Computed values

We ran the RPA on a reaction (on r2SCAN's orbitals) on BNi₂ (I4/mcm, no. 140) (reaction: emptying_B) and found that its mean energy to give off all its B as a solid by the RPA is 0.65 eV per B atom. We ran r2SCAN+rVV10 on LaSbTe₃ (P4/nmm, no. 129) and found that its formation energy is -0.87 eV per atom. We ran PBEsol on FeP₃Si₂ (Imm2, no. 44) and found that its net magnetic moment is 0.00 μB per atom. When BeO (Fdd2) is calculated with DD-r2SCANH, the calculated band gap is 9.14 eV. Experimentally, BeO (P63mc) has a band gap of 10.5 eV (300 K, average over anisotropy).